We ran DFT (PBEsol) on the (010) face of cesium rubidium copper oxide CsRbCu2O4 in Amm2 (12.7 Å film) and found that its ionization energy is 3.63 eV.
We ran DFT (LDA) on a sheet of SnBiSbTe4 in R3m (1 layer) and found that its ionization energy is 5.14 eV.